First-principles data

r2SCAN+rVV10 gives the etch step (*Si)Si(OH)3 + H2O2(g) → *Si(OH) + Si(OH)4(g) (H2O2 breaking the last Si-Si back bond; once the site has reacted with 2 H2O) on hydrogen-terminated silicon (111) with one Si-H bond per top-layer atom (1.15 nm² cell) (remark: may include the relief of strain in an etched pit) a Δμ<sub>⊥</sub> per cell (outward positive, post-step minus pre-step surface, any gas product gone) of -0.15 e Å.
r2SCAN+rVV10 gives the etch step (*O)2Si(OH)2 + HCOOH(g) → (*O)Si(OCHO)(OH)2 + *OH (HCOOH breaking the Si-O back bond; once the site has reacted with 1 H2O) on hydroxylated α-cristobalite SiO<sub>2</sub>(101) (4.9 OH/nm², single silanols) (1.63 nm² cell) a change in outward dipole moment per cell from the initial surface to the adsorbed products of 0.60 e Å.